Computed values

## bilayer of GaSe-type Ga2SSe (S-Ga-Ga-Se from the bottom) on SnS2 with its upper layer shifted 5/6 of the cell's long diagonal from AbC CaaC stacking, sites lettered from the bottom, anions in capitals, strained to a common lattice, AbC AbbA is at 1/3
r2SCAN+rVV10 results
remark: not checked against measurements
energy relative to AbC AbbA stacking: 44.39 meV per unit cell
van der Waals gap (distance between facing atomic planes): 3.511 Å
ΔV (top vacuum − bottom vacuum): 236.3 mV

## bilayer of GaSe-type GaInS2 (S-In-Ga-S from the bottom) on PtSe2 midway between AbC AbbA and AbC BccB stacking, sites lettered from the bottom, anions in capitals, strained to a common lattice
rev-vdW-DF2 results
remark: not checked against measurements; sensitive to the choice of valence shells
energy relative to AbC AbbA stacking: 20.42 meV per unit cell
van der Waals gap (distance between facing atomic planes): 3.101 Å